{"formula": "isolated neutral S–Sb atom pair", "case": "lowest electronic state found", "xc": "scalar-relativistic r²SCAN", "E(HOMO) at a distance of 0.25 Å [eV]": -2.50, "E(HOMO) at a distance of 0.3 Å [eV]": -2.39, "E(HOMO) at a distance of 0.35 Å [eV]": -1.75, "E(HOMO) at a distance of 0.4 Å [eV]": -1.04, "E(HOMO) at a distance of 0.45 Å [eV]": -2.07, "E(HOMO) at a distance of 0.5 Å [eV]": -1.70}
{"formula": "an isolated pair of neutral Mg and Sc atoms", "case": "lowest electronic state found", "xc": "scalar-relativistic r²SCAN", "E(HOMO) at a distance of 0.45 Å [eV]": -4.23, "E(HOMO) at a distance of 0.5 Å [eV]": -5.11, "E(HOMO) at a distance of 0.6 Å [eV]": -4.71, "E(HOMO) at a distance of 0.7 Å [eV]": -4.30, "E(HOMO) at a distance of 0.8 Å [eV]": -3.36, "E(HOMO) at a distance of 0.9 Å [eV]": -3.38}
{"formula": "isolated atom of bismuth", "case": "lowest spin-unrestricted state found", "xc": "scalar-relativistic r²SCAN", "highest occupied orbital energy [eV]": -5.56}
{"formula": "isolated neutral Pd–Re atom pair", "case": "lowest electronic state found", "xc": "scalar-relativistic r²SCAN", "E(HOMO) at a distance of 0.9 Å [eV]": -4.18, "E(HOMO) at a distance of 1 Å [eV]": -4.53, "E(HOMO) at a distance of 1.1 Å [eV]": -4.11, "E(HOMO) at a distance of 1.2 Å [eV]": -3.63, "E(HOMO) at a distance of 1.3 Å [eV]": -3.73, "E(HOMO) at a distance of 1.4 Å [eV]": -3.78}
{"formula": "isolated neutral Zn–Se atom pair", "case": "lowest electronic state found", "xc": "scalar-relativistic r²SCAN", "E(HOMO) at a distance of 2 Å [eV]": -5.73, "E(HOMO) at a distance of 2.2 Å [eV]": -5.53}
{"formula": "isolated neutral B–Ag atom pair", "case": "lowest electronic state found", "xc": "scalar-relativistic r²SCAN", "E(HOMO) at a distance of 0.4 Å [eV]": -4.88, "E(HOMO) at a distance of 0.45 Å [eV]": -4.99, "E(HOMO) at a distance of 0.5 Å [eV]": -5.06, "E(HOMO) at a distance of 0.6 Å [eV]": -4.25, "E(HOMO) at a distance of 0.7 Å [eV]": -4.33, "E(HOMO) at a distance of 0.8 Å [eV]": -4.29}
{"formula": "isolated neutral Rb–Lu atom pair", "case": "lowest electronic state found", "xc": "scalar-relativistic r²SCAN", "E(HOMO) at a distance of 2.4 Å [eV]": -2.37, "E(HOMO) at a distance of 2.6 Å [eV]": -2.35, "E(HOMO) at a distance of 2.8 Å [eV]": -2.28, "E(HOMO) at a distance of 3 Å [eV]": -2.19, "E(HOMO) at a distance of 3.25 Å [eV]": -2.07}
{"formula": "an isolated pair of neutral Li and Ta atoms", "case": "lowest electronic state found", "xc": "scalar-relativistic r²SCAN", "E(HOMO) at a distance of 0.125 Å [eV]": -4.27, "E(HOMO) at a distance of 0.15 Å [eV]": -5.02, "E(HOMO) at a distance of 0.2 Å [eV]": -5.01, "E(HOMO) at a distance of 0.25 Å [eV]": -5.07, "E(HOMO) at a distance of 0.3 Å [eV]": -5.15, "E(HOMO) at a distance of 0.35 Å [eV]": -5.23}
{"formula": "an isolated pair of neutral K and I atoms", "case": "lowest electronic state found", "xc": "scalar-relativistic r²SCAN", "E(HOMO) at a distance of 2 Å [eV]": -3.94, "E(HOMO) at a distance of 2.2 Å [eV]": -4.55, "E(HOMO) at a distance of 2.4 Å [eV]": -4.93, "E(HOMO) at a distance of 2.6 Å [eV]": -5.10}
{"formula": "isolated neutral Ar–Ca atom pair", "case": "lowest electronic state found", "xc": "scalar-relativistic r²SCAN", "E(HOMO) at a distance of 3 Å [eV]": -3.50, "E(HOMO) at a distance of 3.25 Å [eV]": -3.58, "E(HOMO) at a distance of 3.5 Å [eV]": -3.66, "E(HOMO) at a distance of 3.75 Å [eV]": -3.71, "E(HOMO) at a distance of 4 Å [eV]": -3.76}
{"formula": "an isolated pair of neutral La atoms", "case": "lowest electronic state found", "xc": "scalar-relativistic r²SCAN", "E(HOMO) at a distance of 0.35 Å [eV]": -2.59, "E(HOMO) at a distance of 0.4 Å [eV]": -3.16, "E(HOMO) at a distance of 0.45 Å [eV]": -2.47, "E(HOMO) at a distance of 0.5 Å [eV]": -2.74, "E(HOMO) at a distance of 0.6 Å [eV]": -2.69, "E(HOMO) at a distance of 0.7 Å [eV]": -3.69}
{"formula": "isolated neutral Cl–Hg atom pair", "case": "lowest electronic state found", "xc": "scalar-relativistic r²SCAN", "E(HOMO) at a distance of 1.3 Å [eV]": -4.06, "E(HOMO) at a distance of 1.4 Å [eV]": -4.25, "E(HOMO) at a distance of 1.5 Å [eV]": -4.47, "E(HOMO) at a distance of 1.6 Å [eV]": -4.73, "E(HOMO) at a distance of 1.8 Å [eV]": -5.28, "E(HOMO) at a distance of 2 Å [eV]": -5.81}
{"formula": "an isolated pair of neutral Te and Ba atoms", "case": "lowest electronic state found", "xc": "scalar-relativistic r²SCAN", "E(HOMO) at a distance of 0.35 Å [eV]": -3.04, "E(HOMO) at a distance of 0.4 Å [eV]": -3.87, "E(HOMO) at a distance of 0.45 Å [eV]": -4.56, "E(HOMO) at a distance of 0.5 Å [eV]": -7.25, "E(HOMO) at a distance of 0.6 Å [eV]": -5.91, "E(HOMO) at a distance of 0.7 Å [eV]": -5.15}
{"formula": "an isolated pair of neutral Pb and Bi atoms", "case": "lowest electronic state found", "xc": "scalar-relativistic r²SCAN", "E(HOMO) at a distance of 1 Å [eV]": -2.41, "E(HOMO) at a distance of 1.1 Å [eV]": -2.40, "E(HOMO) at a distance of 1.2 Å [eV]": -2.76, "E(HOMO) at a distance of 1.3 Å [eV]": -3.22, "E(HOMO) at a distance of 1.4 Å [eV]": -3.66, "E(HOMO) at a distance of 1.5 Å [eV]": -4.05}
{"formula": "an isolated pair of neutral O and Rb atoms", "case": "lowest electronic state found", "xc": "scalar-relativistic r²SCAN", "E(HOMO) at a distance of 1.6 Å [eV]": -4.32, "E(HOMO) at a distance of 1.8 Å [eV]": -4.95, "E(HOMO) at a distance of 2 Å [eV]": -4.31}
{"formula": "isolated neutral Sr–Cd atom pair", "case": "lowest electronic state found", "xc": "scalar-relativistic r²SCAN", "E(HOMO) at a distance of 3.5 Å [eV]": -3.39}
{"formula": "isolated neutral Br–Pb atom pair", "case": "lowest electronic state found", "xc": "scalar-relativistic r²SCAN", "E(HOMO) at a distance of 2.4 Å [eV]": -3.95}
{"formula": "an isolated pair of neutral C and Zn atoms", "case": "lowest electronic state found", "xc": "scalar-relativistic r²SCAN", "E(HOMO) at a distance of 0.125 Å [eV]": -8.34, "E(HOMO) at a distance of 0.15 Å [eV]": -7.95, "E(HOMO) at a distance of 0.2 Å [eV]": -7.52, "E(HOMO) at a distance of 0.25 Å [eV]": -7.50, "E(HOMO) at a distance of 0.3 Å [eV]": -7.58, "E(HOMO) at a distance of 0.35 Å [eV]": -7.61}
{"formula": "isolated neutral V–Br atom pair", "case": "lowest electronic state found", "xc": "scalar-relativistic r²SCAN", "E(HOMO) at a distance of 0.6 Å [eV]": -3.91, "E(HOMO) at a distance of 0.7 Å [eV]": -3.41, "E(HOMO) at a distance of 0.8 Å [eV]": -3.54, "E(HOMO) at a distance of 0.9 Å [eV]": -4.03, "E(HOMO) at a distance of 1 Å [eV]": -4.21, "E(HOMO) at a distance of 1.1 Å [eV]": -4.44}
{"formula": "an isolated pair of neutral Cu and Nb atoms", "case": "lowest electronic state found", "xc": "scalar-relativistic r²SCAN", "E(HOMO) at a distance of 0.7 Å [eV]": -4.30, "E(HOMO) at a distance of 0.8 Å [eV]": -4.31, "E(HOMO) at a distance of 0.9 Å [eV]": -4.33, "E(HOMO) at a distance of 1 Å [eV]": -4.32, "E(HOMO) at a distance of 1.1 Å [eV]": -4.28, "E(HOMO) at a distance of 1.2 Å [eV]": -4.20}
{"formula": "an isolated pair of neutral Si and Sb atoms", "case": "lowest electronic state found", "xc": "scalar-relativistic r²SCAN", "E(HOMO) at a distance of 2.2 Å [eV]": -5.83}
{"formula": "isolated neutral N–Nb atom pair", "case": "lowest electronic state found", "xc": "scalar-relativistic r²SCAN", "E(HOMO) at a distance of 1 Å [eV]": -2.08, "E(HOMO) at a distance of 1.1 Å [eV]": -3.43, "E(HOMO) at a distance of 1.2 Å [eV]": -3.71, "E(HOMO) at a distance of 1.3 Å [eV]": -3.99, "E(HOMO) at a distance of 1.4 Å [eV]": -4.26, "E(HOMO) at a distance of 1.5 Å [eV]": -4.51}
{"formula": "isolated neutral V–Cu atom pair", "case": "lowest electronic state found", "xc": "scalar-relativistic r²SCAN", "E(HOMO) at a distance of 0.5 Å [eV]": -3.92, "E(HOMO) at a distance of 0.6 Å [eV]": -2.99, "E(HOMO) at a distance of 0.7 Å [eV]": -4.20, "E(HOMO) at a distance of 0.8 Å [eV]": -4.22, "E(HOMO) at a distance of 0.9 Å [eV]": -4.22, "E(HOMO) at a distance of 1 Å [eV]": -4.12}
{"formula": "isolated neutral Sc–Rh atom pair", "case": "lowest electronic state found", "xc": "scalar-relativistic r²SCAN", "E(HOMO) at a distance of 1.2 Å [eV]": -3.53, "E(HOMO) at a distance of 1.3 Å [eV]": -3.57, "E(HOMO) at a distance of 1.4 Å [eV]": -3.65, "E(HOMO) at a distance of 1.5 Å [eV]": -3.76, "E(HOMO) at a distance of 1.6 Å [eV]": -3.91, "E(HOMO) at a distance of 1.8 Å [eV]": -4.18}
{"formula": "an isolated pair of neutral Be and Ta atoms", "case": "lowest electronic state found", "xc": "scalar-relativistic r²SCAN", "E(HOMO) at a distance of 1.6 Å [eV]": -4.12, "E(HOMO) at a distance of 1.8 Å [eV]": -4.13, "E(HOMO) at a distance of 2 Å [eV]": -4.15, "E(HOMO) at a distance of 2.2 Å [eV]": -4.12}
{"formula": "an isolated pair of neutral Pd and Au atoms", "case": "lowest electronic state found", "xc": "scalar-relativistic r²SCAN", "E(HOMO) at a distance of 0.9 Å [eV]": -5.92, "E(HOMO) at a distance of 1 Å [eV]": -5.80, "E(HOMO) at a distance of 1.1 Å [eV]": -5.17, "E(HOMO) at a distance of 1.2 Å [eV]": -5.39, "E(HOMO) at a distance of 1.3 Å [eV]": -4.29, "E(HOMO) at a distance of 1.4 Å [eV]": -4.19}
{"formula": "isolated neutral F–Mg atom pair", "case": "lowest electronic state found", "xc": "scalar-relativistic r²SCAN", "E(HOMO) at a distance of 0.1 Å [eV]": -2.49, "E(HOMO) at a distance of 0.15 Å [eV]": -1.79, "E(HOMO) at a distance of 0.2 Å [eV]": -5.47, "E(HOMO) at a distance of 0.25 Å [eV]": -8.21, "E(HOMO) at a distance of 0.3 Å [eV]": -6.57, "E(HOMO) at a distance of 0.35 Å [eV]": -5.49}
{"formula": "isolated neutral Tc–Ta atom pair", "case": "lowest electronic state found", "xc": "scalar-relativistic r²SCAN", "E(HOMO) at a distance of 0.35 Å [eV]": -5.71, "E(HOMO) at a distance of 0.4 Å [eV]": -2.34, "E(HOMO) at a distance of 0.45 Å [eV]": -3.03, "E(HOMO) at a distance of 0.5 Å [eV]": -2.87, "E(HOMO) at a distance of 0.6 Å [eV]": -2.69, "E(HOMO) at a distance of 0.7 Å [eV]": -2.95}
{"formula": "isolated neutral Ne–Ti atom pair", "case": "lowest electronic state found", "xc": "scalar-relativistic r²SCAN", "E(HOMO) at a distance of 1.5 Å [eV]": -3.54, "E(HOMO) at a distance of 1.6 Å [eV]": -3.56, "E(HOMO) at a distance of 1.8 Å [eV]": -2.26, "E(HOMO) at a distance of 2 Å [eV]": -2.44, "E(HOMO) at a distance of 2.2 Å [eV]": -2.58, "E(HOMO) at a distance of 2.4 Å [eV]": -2.66}
{"formula": "isolated neutral Ba–Au atom pair", "case": "lowest electronic state found", "xc": "scalar-relativistic r²SCAN", "E(HOMO) at a distance of 0.9 Å [eV]": -2.27, "E(HOMO) at a distance of 1 Å [eV]": -2.00, "E(HOMO) at a distance of 1.1 Å [eV]": -2.23, "E(HOMO) at a distance of 1.2 Å [eV]": -2.37, "E(HOMO) at a distance of 1.3 Å [eV]": -2.42, "E(HOMO) at a distance of 1.4 Å [eV]": -2.41}
{"formula": "free pair of neutral sulfur atoms", "case": "lowest electronic state found", "xc": "scalar-relativistic r²SCAN", "E(HOMO) at a distance of 0.45 Å [eV]": -7.13, "E(HOMO) at a distance of 0.5 Å [eV]": -6.87, "E(HOMO) at a distance of 0.6 Å [eV]": -4.94, "E(HOMO) at a distance of 0.7 Å [eV]": -3.14, "E(HOMO) at a distance of 0.8 Å [eV]": -2.85, "E(HOMO) at a distance of 0.9 Å [eV]": -3.28}
{"formula": "isolated neutral Ca–Tc atom pair", "case": "lowest electronic state found", "xc": "scalar-relativistic r²SCAN", "E(HOMO) at a distance of 0.6 Å [eV]": -3.99, "E(HOMO) at a distance of 0.7 Å [eV]": -3.85, "E(HOMO) at a distance of 0.8 Å [eV]": -4.01, "E(HOMO) at a distance of 0.9 Å [eV]": -4.69, "E(HOMO) at a distance of 1 Å [eV]": -5.27, "E(HOMO) at a distance of 1.1 Å [eV]": -4.87}